Simulation summary

Within r²SCAN+rVV10, the reaction O-H* + RuO4 → O-RuO3(OH)* on a-Si2N2O with NH2, OH and NH surface densities of 1.7, 3.4 and 3.4 nm⁻² (simulation cell cross-section 1.18 nm²) (remark: not checked against measurements; its edge-sharing tetrahedra may be unusually reactive; one patch of a glass that a learned potential made; the slab has a lower form) is found to have a reaction energy from the separated reactants to the adsorbed products of 0.10 eV.

gaseous TiI3⁺ (singlet, cation of: titanium triiodide) was studied in ωB97X-D3(BJ), where its Ti(center)–I(ligand) distance equals 2.429 Å and its I-Ti-I bond angle equals 111 deg.

The removal of one surface atom as SiCl2(g) on Si0.5Ge0.5(100)-(2×1) precovered with 1 ML Cl (one per dimer atom), after adsorptive uptake of 13.1 O/nm² (1.23 nm^2 surface supercell) was studied in HSE06//r²SCAN+rVV10 (remark: not checked against measurements; a rebuilt layer, which a real surface needn't reach; an upper bound; one random arrangement of the alloy), where its lowest removal energy found among the sites, with any ligands supplied by the surface equals 4.15 eV.

Within RPBE//rev-vdW-DF2, the reaction cyclo[C(CCH)CHCH(O)CHCH]* → cyclo[C(CC)CHCH(O)CHCH]* + H* on Ru(10-11) is found to have an activation energy (Ea) relative to the adsorbed reactant state of 0.82 eV.

Within r²SCAN-D4//ωB97X-D3(BJ), gaseous FeOF2⁺ (quartet, cation of: difluorooxoiron) (remark: a ground state's spin is unsure) is found to have a relative electronic energy of the sextet (quartet = 0) of 0.44 eV.

Within r²SCAN with HSE06 band edges, Al_i in cubic diamond (carbon) (at the chemical-potential limit giving the lowest formation energy, Δμ(Al) = -0.47 eV (elemental reference)) (remark: a lower state may be missing; not converged with the cell's size; not checked against measurements) is found to have an E_f(q = -1, EF = E_VBM) of 20.72 eV, an E_f(q = -2, EF = E_VBM) of 25.29 eV and a midgap formation energy of 18.07 eV.

Within HSE06 ΔSCF on r²SCAN+rVV10 geometries, clean InAs(110) (remark: its calibration, in a metal, may not carry over) is found to have a BE(In 3d5/2) relative to E_vac for interior atoms ~5 Å beneath the surface (single-line experimental calibration) of 448.98 eV and a BE(As 3d5/2) relative to E_vac for interior atoms ~5 Å beneath the surface (single-line experimental calibration) of 45.39 eV.

Within CCSD(T)//ωB97X-D3(BJ), the reaction Si(NCO)3(g) + e⁻ → Si(NCO)2⁺(g) + NCO(g) + 2e⁻ (remark: not checked against measurements) is found to have a thermodynamic energy threshold E_thr at 0 K of 12.40 eV.

e + HCOCl → Cl + HCO+ + 2e (dissociative ionization, gas phase) was studied in CCSD(T)//ωB97X-D3(BJ) (remark: not checked against measurements), where its thermodynamic energy threshold E_thr at 0 K equals 11.60 eV.

Within PBEsol on r²SCAN geometries, Co_N in cubic TiN (titanium(III) nitride) (Fm-3m) (remark: not checked against measurements) is found to have an E_sol(Co) vs. bulk Co and N2 of 5.78 eV.

adsorbed CHC on Si-terminated NbSi2(10-12) was studied in r²SCAN+rVV10//rev-vdW-DF2 (remark: the same calculation in rev-vdW-DF2 missed its lab check), where its formation energy relative to CH4(g) and H2(g) equals 2.38 eV.

aqueous N2H5⁺ (singlet, protonated at amine N; ligand, in any protonation state: hydrazine) was studied in ωB97M-V/SMD//B3LYP-D4 with no outer waters, where its ε_HOMO equals -11.223 eV, its LUMO eigenvalue (state may have diffuse character) equals 1.131 eV, its solvation energy ΔE_solv in implicit solvent equals -336.1 kJ mol⁻¹ and its dipole moment about the center of mass equals 3.94 D.

trisilylamine adsorbed on bare Ta(110) (coverage 0.81 per nm², reacted: split into Si3NH3 (on Ta) and 6 × H (on Ta), 6 Si-H bonds opened) was studied in r²SCAN+rVV10, where its min. d(Si–Ta), adsorbate Si to surface Ta equals 2.52 Å, its min. d(N–Ta), adsorbate N to surface Ta equals 2.23 Å and its min. d(H–Ta), adsorbate H to surface Ta equals 1.96 Å.

Within r²SCAN+rVV10//rev-vdW-DF2, c-[CH(SiI2)CHCHCHCH] adsorbed on MnP-structured RhSi(011) with Si termination (axis order b < a < c) (remark: the same calculation in rev-vdW-DF2 missed its lab check) is found to have a formation energy with HI(g), SiH4(g), CH4(g) and H2(g) as reference species of 1.60 eV.

Within rev-vdW-DF2//r²SCAN+rVV10, the reaction H* + H* → H2(g) (recombinative desorption) at neighbouring atoms of two dimers in one row (Ge-H and Ge-H) on otherwise clean Ge(001)-2×1 with one Sn atom at the other end of the first atom's dimer (periodic surface cell, 2.56 nm²) (remark: r2SCAN+rVV10 missed its lab check on barriers) is found to have a forward reaction barrier, Ea,fwd of 1.29 eV and an activation energy of the reverse reaction starting from the adsorbed products of 0.69 eV.

A surface In atom (bonded to 3 P, and to O of the adsorbate; 0.5 Å below the adsorbate-free surface's top heavy atom) beside intact adsorbed acetic acid on clean InP(110) (θ = 0.68 nm⁻²) was studied in r²SCAN+rVV10, where its shortest In-P bond distance equals 2.53 Å, its In-P bond length (max) equals 2.54 Å and its In(surface)-O(adsorbate) bond distance equals 2.26 Å.

Au_Hf in baddeleyite-type hafnium(IV) oxide (charge 0, spin 1/2, about C1 symmetry, nucleus: Au with 4 O at 1.94 to 2.01 Å, part of the defect, 3.01 Å from the atom with the most spin) was studied in DFT-HSE06 (remark: transition-metal guests' couplings missed their lab check; this charge is never the stable one), where its ¹⁹⁷Au hyperfine A-tensor eigenvalue closest to zero equals 0.34 MHz, its ¹⁹⁷Au principal hyperfine coupling constant of intermediate magnitude equals 0.73 MHz, its A(¹⁹⁷Au) principal value (largest in magnitude) equals 1.97 MHz and its core-polarization part of the isotropic ¹⁹⁷Au hyperfine coupling equals -1.82 MHz.

a bilayer of WSSe (S-W-Se from the bottom) on MoSSe (Se-Mo-S from the bottom) midway between AbA BaB and AbA CbC stacking (bottom-up stacking notation, uppercase anions, strained into a commensurate 1×1 cell) was studied in HSE06-D3(BJ) on r²SCAN+rVV10 geometries (remark: not checked against measurements; sensitive to the layer spacing, which this method didn't relax), where its total energy relative to the AbA BaB configuration equals 26.52 meV per unit cell.

Within r²SCAN+rVV10, the ligand transfer F* + AlCl(CH3)2 → CH3* + AlFCl(CH3), which hands CH3 to a top Hf atom (originally bonded to 6 F) on HfF4(100) (1.52 nm^2 surface supercell) (remark: not checked against measurements) is found to have an energy of adsorption before the reaction step (negative if bound) of -1.85 eV, an energy of reaction between the separated reactants and the separated products of 0.34 eV, a reaction energy to the adsorbed products, referenced to the separated reactants, excluding desorption of -1.58 eV and a desorption energy (E_des) of the gas-phase product of 1.92 eV.

the gas-phase reaction Se(NEt2)2 + H2O → Se(NEt2)(OH) + HNEt2 was studied in CCSD(T)//PBE0-D3(BJ) (remark: not checked against measurements), where its reaction enthalpy change, ΔH_rxn (298 K) equals 28.9 kJ mol⁻¹.

The reaction O-H* + HfCp(NMe2)3 → O-Hf(C5H5)(NMe2)2* + HNMe2 (HfCp(NMe2)3 = (cyclopentadienyl)tris(dimethylamido)hafnium) on amorphous TiO2 with 4.1 OH per 100 Å² of surface (A = 1.46 nm², P = 10 Pa) was studied in transition-state theory on optB88-vdW//r²SCAN+rVV10 (remark: r2SCAN+rVV10 missed its lab check on sticking probabilities; an upper limit; no saddle was found; one patch of a glass that a learned potential made; the adsorbed molecule has a nearly broken bond), where its base-10 logarithm of the per-site net rate in s⁻¹ at 150 °C, assuming no competing reactions equals 4.1, its base-10 logarithm of the per-site net rate in s⁻¹ at 250 °C, assuming no competing reactions equals 4.1, its base-10 logarithm of the per-site net rate in s⁻¹ at 350 °C, assuming no competing reactions equals 4.0 and its base-10 logarithm of the per-site net rate in s⁻¹ at 450 °C, assuming no competing reactions equals 4.0.

Within r²SCAN+rVV10, polar orthorhombic (Pca21) Hf0.5Zr0.5O2 with Ti on 25% of the cation sites (unstressed, one Hf12Zr12Ti8O64 SQS, uniform polarization inversion, polar → tetragonal → reversed polar) (remark: not checked against measurements; the tetragonal structure is no minimum here, so the path may pass by others) is found to have a barrier height for polarization switching of 38.5 meV per formula unit, an energy of the switched state relative to the initial state, with the dopant sites unchanged of -10.1 meV per formula unit and a half the switched polarization along c of 45.4 μC/cm².

Within PBE0-D3(BJ)//ωB97X-D3(BJ), the gas-phase dissociative ionization e⁻ + SF3 → SF2⁺ + F + 2 e⁻ (remark: not checked against measurements) is found to have a thermodynamic energy threshold E_thr at 0 K of 12.48 eV.

paired Y_Zr and V_O at the 180° DW on (010) in o-ZrO2 (Pca2_1) (X2^- mode keeps its sign across the DW, polar layers unshifted, q = +1, pair at (0, 0, 0) and (0.25, -0.25, -0.25) in the nonpolar reference cell, O_3c site, 1 pair/54 Å² of DW) was studied in r²SCAN on r²SCAN+rVV10 geometries (remark: not checked against measurements; uncorrected for its images' field, which can attract the wall; the defect changes its form as the wall passes), where its energy difference between the two domains (absolute value) equals 0.044 eV.